DFT results

Compound & Space group & Case & Theory & Total spin magnetic moment of the cell [μ_B] & Largest atomic spin magnetic moment [μ_B] \\
\hline
trigonal Si$_{3}$CGe$_{2}$ & P3m1 & neutral vacancy on the Ge sublattice (site 1 of 4), 36-atom simulation cell & PW91 & 0.013 & 0.001 \\